Simulation summary

bare TiN(100) surface, full inhibitor layer of 3-hexyne (bound by hexyne → C6H9* + ½ H2), 2.8 molecules per nm² in a 1.78 nm² surface cell by r2SCAN+rVV10 (remark: its electronic state is in doubt) => average carbon–titanium distance for the bonds that attach the adsorbate to the surface 2.38 Å, average Bader charge on each molecule's largest adsorbed fragment -0.60 e, dipole moment change per cell with respect to the uninhibited surface (positive end outward = positive) -0.42 e Å
bare C54-TiSi2(001), full inhibitor layer of 3-hexyne (bound by hexyne → C6H9* + H*), 1.57 nm² cell, 2.6 molecules per nm² by r2SCAN+rVV10 (remark: the slab has a lower form) => average carbon–titanium distance for the bonds that attach the adsorbate to the surface 2.41 Å, average carbon–silicon distance for the bonds that attach the adsorbate to the surface 1.98 Å, average Bader charge on each molecule's largest adsorbed fragment -2.02 e, dipole moment change per cell with respect to the uninhibited surface (positive end outward = positive) 0.63 e Å